DFT-PBEsol predicts that Sb₅Te₄ (C2/m) (wavelength: 633, thickness: 10) has a volume-normalized absorption cross-section of a small spherical particle in water, averaged over λ = 400–700 nm of 8.3 μm² per μm³, a volume-normalized absorption cross-section of a small spherical particle in water, averaged over λ = 700–1350 nm of 2.2 μm² per μm³ and a mean interband contribution to Im ε between 800 and 2500 nm of 67.0. DFT-PBEsol predicts that Ca₄ZrPt₂Ag₂ (I4/mmm) (wavelength: 633, thickness: 10) has a volume-normalized absorption cross-section of a small spherical particle in water, averaged over λ = 400–700 nm of 37.3 μm² per μm³, a volume-normalized absorption cross-section of a small spherical particle in water, averaged over λ = 700–1350 nm of 5.8 μm² per μm³ and a mean interband contribution to Im ε between 800 and 2500 nm of 35.2. DFT-PBEsol predicts that ZnAl (P6₃/mmc) (wavelength: 633, thickness: 10) has a volume-normalized absorption cross-section of a small spherical particle in water, averaged over λ = 400–700 nm of 2.8 μm² per μm³, a volume-normalized absorption cross-section of a small spherical particle in water, averaged over λ = 700–1350 nm of 0.9 μm² per μm³ and a mean interband contribution to Im ε between 800 and 2500 nm of 98.6. DFT-r2SCAN predicts that Lu₂Cd₃Sn₃ (Fmmm) (wavelength: 633, thickness: 10) has a volume-normalized absorption cross-section of a small spherical particle in water, averaged over λ = 400–700 nm of 13.9 μm² per μm³, a volume-normalized absorption cross-section of a small spherical particle in water, averaged over λ = 700–1350 nm of 3.3 μm² per μm³ and a mean interband contribution to Im ε between 800 and 2500 nm of 48.7. DFT-PBEsol gives TaRu₃C (Pm3̄m) (wavelength: 633, thickness: 10) a volume-normalized absorption cross-section of a small spherical particle in water, averaged over λ = 400–700 nm of 5.5 μm² per μm³, a volume-normalized absorption cross-section of a small spherical particle in water, averaged over λ = 700–1350 nm of 3.2 μm² per μm³ and a mean interband contribution to Im ε between 800 and 2500 nm of 22.2. DFT-PBEsol gives ordered Mg₁.₅Cd₁.₅Ag₆Al (R32) (wavelength: 633, thickness: 10) a volume-normalized absorption cross-section of a small spherical particle in water, averaged over λ = 400–700 nm of 12.4 μm² per μm³, a volume-normalized absorption cross-section of a small spherical particle in water, averaged over λ = 700–1350 nm of 2.5 μm² per μm³ and a mean interband contribution to Im ε between 800 and 2500 nm of 67.5. DFT-PBEsol gives MgHfRh₂ (Fm3̄m) (wavelength: 633, thickness: 10) a volume-normalized absorption cross-section of a small spherical particle in water, averaged over λ = 400–700 nm of 18.9 μm² per μm³, a volume-normalized absorption cross-section of a small spherical particle in water, averaged over λ = 700–1350 nm of 4.6 μm² per μm³ and a mean interband contribution to Im ε between 800 and 2500 nm of 51.7. DFT-r2SCAN predicts that costibite CoSbS (Pmn21) has a volume-normalized absorption cross-section of a small spherical particle in water, averaged over λ = 400–700 nm of 8.3 μm² per μm³. DFT-r2SCAN gives Nb₂In₇C (R3̄m) (wavelength: 1240, thickness: 10) a volume-normalized absorption cross-section of a small spherical particle in water, averaged over λ = 400–700 nm of 7.0 μm² per μm³, a volume-normalized absorption cross-section of a small spherical particle in water, averaged over λ = 700–1350 nm of 1.8 μm² per μm³ and a mean interband contribution to Im ε between 800 and 2500 nm of 93.8. r²SCAN+rVV10 gives YPtBi (F-43m) a volume-normalized absorption cross-section of a small spherical particle in water, averaged over λ = 400–700 nm of 10.8 μm² per μm³. DFT-r2SCAN predicts that AgSn₅Sb₃P (R3m) (wavelength: 633, thickness: 10) has a volume-normalized absorption cross-section of a small spherical particle in water, averaged over λ = 400–700 nm of 6.7 μm² per μm³, a volume-normalized absorption cross-section of a small spherical particle in water, averaged over λ = 700–1350 nm of 2.0 μm² per μm³ and a mean interband contribution to Im ε between 800 and 2500 nm of 87.8. DFT-r2SCAN predicts that Sn₅Sb₄Te₃ (P3m1) (wavelength: 633, thickness: 10) has a volume-normalized absorption cross-section of a small spherical particle in water, averaged over λ = 400–700 nm of 7.5 μm² per μm³, a volume-normalized absorption cross-section of a small spherical particle in water, averaged over λ = 700–1350 nm of 1.8 μm² per μm³ and a mean interband contribution to Im ε between 800 and 2500 nm of 64.9. DFT-r2SCAN gives CdIn₂ (I4/mmm) (wavelength: 4000, thickness: 10) a volume-normalized absorption cross-section of a small spherical particle in water, averaged over λ = 400–700 nm of 3.5 μm² per μm³, a volume-normalized absorption cross-section of a small spherical particle in water, averaged over λ = 700–1350 nm of 1.0 μm² per μm³ and a mean interband contribution to Im ε between 800 and 2500 nm of 42.4. DFT-PBEsol predicts that MgRhSi (Pnma) (wavelength: 633, thickness: 10) has a volume-normalized absorption cross-section of a small spherical particle in water, averaged over λ = 400–700 nm of 18.4 μm² per μm³, a volume-normalized absorption cross-section of a small spherical particle in water, averaged over λ = 700–1350 nm of 5.6 μm² per μm³ and a mean interband contribution to Im ε between 800 and 2500 nm of 29.0. DFT-r2SCAN predicts that Y₃InC (Pm3̄m) has a volume-normalized absorption cross-section of a small spherical particle in water, averaged over λ = 400–700 nm of 11.6 μm² per μm³. DFT-r2SCAN gives MgRh₆P₄ (P6̄m2) a volume-normalized absorption cross-section of a small spherical particle in water, averaged over λ = 400–700 nm of 11.8 μm² per μm³. DFT-PBEsol predicts that ordered MgHf₀.₇₅Ti₀.₂₅Rh₂ (Pm3̄m) (wavelength: 633, thickness: 10) has a volume-normalized absorption cross-section of a small spherical particle in water, averaged over λ = 400–700 nm of 15.7 μm² per μm³, a volume-normalized absorption cross-section of a small spherical particle in water, averaged over λ = 700–1350 nm of 5.0 μm² per μm³ and a mean interband contribution to Im ε between 800 and 2500 nm of 53.0. DFT-r2SCAN predicts that VPd₂ (Immm) has a volume-normalized absorption cross-section of a small spherical particle in water, averaged over λ = 400–700 nm of 9.4 μm² per μm³. DFT-r2SCAN gives AuSb₈ (P1̄) (wavelength: 633, thickness: 10) a volume-normalized absorption cross-section of a small spherical particle in water, averaged over λ = 400–700 nm of 8.4 μm² per μm³, a volume-normalized absorption cross-section of a small spherical particle in water, averaged over λ = 700–1350 nm of 2.3 μm² per μm³ and a mean interband contribution to Im ε between 800 and 2500 nm of 43.9. DFT-r2SCAN predicts that Y4NbTe5 (I4/m) (wavelength: 633, thickness: 10) has a volume-normalized absorption cross-section of a small spherical particle in water, averaged over λ = 400–700 nm of 27.7 μm² per μm³, a volume-normalized absorption cross-section of a small spherical particle in water, averaged over λ = 700–1350 nm of 12.4 μm² per μm³ and a mean interband contribution to Im ε between 800 and 2500 nm of 18.5. r²SCAN+rVV10 gives antiperovskite Y₃AlC a volume-normalized absorption cross-section of a small spherical particle in water, averaged over λ = 400–700 nm of 11.8 μm² per μm³. DFT-r2SCAN gives ZrIr₃B (Pm3̄m) a volume-normalized absorption cross-section of a small spherical particle in water, averaged over λ = 400–700 nm of 4.7 μm² per μm³. DFT-r2SCAN predicts that Zr₄RuPt (I422) (wavelength: 633, thickness: 10) has a volume-normalized absorption cross-section of a small spherical particle in water, averaged over λ = 400–700 nm of 12.6 μm² per μm³, a volume-normalized absorption cross-section of a small spherical particle in water, averaged over λ = 700–1350 nm of 4.3 μm² per μm³ and a mean interband contribution to Im ε between 800 and 2500 nm of 48.5. DFT-PBEsol predicts that HfIrSn₄ (P4/nbm) (wavelength: 633, thickness: 10) has a volume-normalized absorption cross-section of a small spherical particle in water, averaged over λ = 400–700 nm of 10.5 μm² per μm³, a volume-normalized absorption cross-section of a small spherical particle in water, averaged over λ = 700–1350 nm of 5.1 μm² per μm³ and a mean interband contribution to Im ε between 800 and 2500 nm of 42.3. DFT-PBEsol gives NaPtSb (F4̄3m) (wavelength: 633, thickness: 10) a volume-normalized absorption cross-section of a small spherical particle in water, averaged over λ = 400–700 nm of 42.0 μm² per μm³, a volume-normalized absorption cross-section of a small spherical particle in water, averaged over λ = 700–1350 nm of 3.4 μm² per μm³ and a mean interband contribution to Im ε between 800 and 2500 nm of 21.7. DFT-r2SCAN predicts that Ru₂NbAl (Fm3̄m) has a volume-normalized absorption cross-section of a small spherical particle in water, averaged over λ = 400–700 nm of 4.5 μm² per μm³.